DFT results

With r²SCAN, we obtain for EuGe2-type barium disilicide ((11$\bar{2}$0) biaxial strain, ε$_∥$ = -2.25%, ε$_⊥$ = 0) an electron-phonon interaction constant lambda of 0.378 and a 300 K electron mean free path of 8.920 nm. Calculations on rhombohedral SnHgS$_2$ (R3m, rhombohedral) with WC yield a theoretical band-gap energy of 0.46 eV.